Simulation summary

With harmonic transition-state theory on rev-vdW-DF2, we obtain for the reaction C2* → 2 C* on Si-terminated ZrSi2(021) (axes c < a < b) (remark: this method missed its lab check on barriers; a much lower path may exist) a log10(k_f/s⁻¹) at 200 °C of -9.3, a log10(k_f/s⁻¹) at 300 °C of -5.5, a log10(k_f/s⁻¹) at 400 °C of -2.7 and a base-10 logarithm of the per-site reverse rate constant in s⁻¹ at 300 °C and unit coverages of -10.4. With ωB97M-V/SMD//B3LYP-D4, we obtain for the cleavage of the Si–N bond of the silicon nitride cluster model Si(NH2)F2-NHSiH3 by HF in aqueous solution (3 added explicit waters, c(etchant) = 1 mol/L, along the associative path) (remark: this method missed its lab check; the change with temperature is unreliable; ωB97M-V's Si-N barriers are far below those from measured etch rates) a Gibbs free energy of activation ΔG‡ at 80 °C for the greatest climb from the reactants or any previously reached minimum of 49.3 kJ mol⁻¹ and a decadic logarithm of the Eyring–Polanyi rate per bond in s⁻¹ at 80 °C with etchant at 1 mol dm⁻³ of 5.6. Calculations on an O atom (bonded to 2 In and 1 Ga; 3.88 Å from the defect) at interstitial H (charge -1; as a hydroxyl; nearest metals Ga at 2.4 Å, In at 2.5 Å, Zn at 2.6 Å, In at 2.7 Å and Zn at 2.7 Å) in non-crystalline InGaZnO4 formed by cooling at 270 kelvin per picosecond with DFT (r2SCAN) (remark: such values missed their lab check; a learned potential made the glass; it may ionize in a larger cell; metals trap two of the electrons, and in HSE06 such forms are almost never as stable as charge +1; includes a lasting rearrangement of the glass) yield a C_Q (e²qQ/h) of ¹⁷O of 5.38 MHz and a quadrupolar asymmetry parameter η_Q of 0.67. Calculations on F bound to the Si vacancy in nickel monosilicide (Pnma) (F coordinated by 3 Ni, vacancy formation energy included, F referenced to F2 gas and removed Si to elemental Si) with r2SCAN+rVV10 on rescaled r2SCAN geometries (remark: not checked against measurements) yield a solution energy E_sol excluding zero-point energy of -0.18 eV and an E_sol incl. r2SCAN ZPE of -0.17 eV. Calculations on tellurium-doped Si3Ge (P-4m2) with [Te_Ge] = 1.5×10²¹ cm⁻³ (12.5% of that sublattice) (ordered-alloy model without spin-orbit coupling, periodic arrangement of neutral dopant atoms, undoped bulk r2SCAN cell dimensions) with LAK on r2SCAN geometries (remark: not checked against measurements) yield a Bloch spectral weight of the unfolded band at the Fermi level E_F of 66 %, a Te character of the band at the Fermi surface of 15 % and a contribution of the replaced host atom to the band at the Fermi surface before doping of 4.3 %. With ωB97M-V//r2SCAN+rVV10, we obtain for BuSH adsorbed on β-Si3N4(0001) with 6.0 NH2 and 6.0 NH per nm² (non-dissociative adsorption, θ = 0.67 nm⁻²) (remark: not checked against measurements) an E_ads (negative for stable adsorption) of -0.55 eV. Calculations on Al migration by the vacancy mechanism in Ta4N3 (I4/mmm) (an ordered alloy, on Ta's site, paired with a vacancy of Ta) with RPBE on r2SCAN geometries (remark: not checked against measurements; activation energies built on it missed their lab check) yield a barrier to migration parallel to the (001) plane of 3.74 eV, an upper bound on the migration barrier for three-dimensional diffusion of 4.47 eV and a highest saddle-point energy for solute jumps, relative to the most stable solute–vacancy pair of 1.56 eV. Calculations on the hcp Ru(0001) / δ-Ni2Si(010) junction (bottom layer named first, 11:2 surface-cell coincidence, residual strain ≤ 1.8%, close-packed rows at 1° to those of the preceding crystal) with PBEsol + Landauer transport (remark: the same calculation in r2SCAN missed its lab check on sharp joins of pure metals; an idealized interface) yield a resistance-area product of 1.50 fΩ m², a mean reflection coefficient for electrons arriving from the bottom Ru layer of 76.6 %, a mean electron reflection probability for incidence from the upper Ni2Si of 41.4 % and an area-normalized Landauer conductance of 0.3945 ×10¹⁵ S/m². With r2SCAN+rVV10, we obtain for the reaction O-H* + SiMe2(C2H4CF3)(NMe2) → O-SiMe2(C2H4CF3)* + HNMe2 (SiMe2(C2H4CF3)(NMe2) = (dimethylamino)dimethyl(3,3,3-trifluoropropyl)silane) on methylated a-SiO2 slab modeling SiOCH, bearing 2.8 Si-CH3 groups and 1.4 OH groups per nm² (in-plane cell area 1.45 nm²) (remark: one patch of a glass that a learned potential made; the slab may have a lower form) a H–N separation at the saddle point for the bond that forms of 1.06 Å, a Si–O separation at the saddle point for the bond that forms of 2.43 Å, an O–H separation at the saddle point for the bond that breaks of 1.60 Å, a Si–N separation at the saddle point for the bond that breaks of 1.88 Å, a lower bound on the imaginary frequency along the reaction coordinate at the transition state of 95 1/cm and a ΔZPE‡ relative to the separated reactants of 0.11 eV. Calculations on the reaction SiH4(g) + H* → SiH3* + H2(g) (exchange with a surface group; the molecule's Si atom gives one of its own H atoms to the leaving group, and takes the surface's) at a surface Si atom on hydrogen-passivated silicon (111) surface (in-plane supercell area 1.15 nm²) with r2SCAN+rVV10 yield a bond distance of the new Si-Si bond in the product state of 2.34 Å and a new Si-H bond length in the product of 1.49 Å. With transition-state theory on rev-vdW-DF2//r2SCAN+rVV10, we obtain for tetrakis(dimethylamido)hafnium adsorbed on a full inhibitor layer of bis(dimethylamino)dimethylsilane (bound by SiMe2(NMe2)2 + H* → SiC4H12N* + C2H7N; 2.3 per nm²), less one molecule per cell, on hydroxylated m-ZrO2(-111) slab carrying 4.5 bridging OH per nm² (10 Pa gas pressure, 1.33 nm² cell) (remark: not checked against measurements; with estimated vibrations) a log10 θ_mol,eq (fractional, non-reactive) at 250 °C of -7.8. With DD-r2SCAN + one-dimensional multiphonon theory with HSE06 coupling, we obtain for the H interstitial (H_i) in ZB indium phosphide (spin magnetic moments of 1 and 0 μB in charge states 0 and -1, respectively, metastable in charge state 0) (remark: one charge is never the lowest (negative U); from an extrapolated curve; other routes probably dominate; such values missed their lab check badly, and real capture can be far faster) a hole capture cross-section σ_p at 300 K via direct multiphonon emission, defect charge q = -1 before capture of 7.5e-15 cm². With RPBE//rev-vdW-DF2, we obtain for BH2OC(CH3)(CHC(CH3)(O))* → BH2* + acac* on Ir(211) (acac: acetylacetonate) (remark: a bond is so stretched that an adsorbate may be little more than its pieces; the barrier may be far too high, as the path may not begin at the reactant's lowest pose; the saddle is mainly another motion than the bond's breaking; further bonds break past the saddle) an activation energy from the adsorbed reactant of 0.97 eV. Calculations on the aqueous conversion of [Co(C2H4NO2)(H2O)4]⁺ (octahedral, quartet, ligand bound by 1 O on N and 1 carbonyl O, protonated at amide N) to [Co(C2H4NO2)(H2O)5]⁺ (octahedral, quartet, ligand bound by 1 O on N, protonated at amide N) (balanced by liquid water; ligand, in any protonation state: acetohydroxamate) with LC-ωPBE-D3(BJ)/SMD//B3LYP-D4 with no outer waters (remark: not checked against measurements) yield a ΔG° at 25 °C of 29.4 kJ mol⁻¹. Calculations on the reaction of Ru(CH2CHCHCH2)(CO)3 gas with 11 H2O gas to form solid ruthenium, 7 CO2(g) and 14 H2(g) with ωB97M(2) with measured sublimation enthalpies (remark: the same calculation in ωB97M-V missed its lab check) yield a 298 K reaction enthalpy of 3.39 eV. Calculations on a Zn atom (bonded to 5 O at 2.02 to 2.12 Å) in amorphous mixed oxide of indium, gallium and zinc in the atomic proportions 5:1:6 (no defects, quench #3) with LAK on r2SCAN geometries (remark: such values missed their lab check; a learned potential made the glass) yield a ⁶⁷Zn quadrupolar coupling constant C_Q of 12.2 MHz.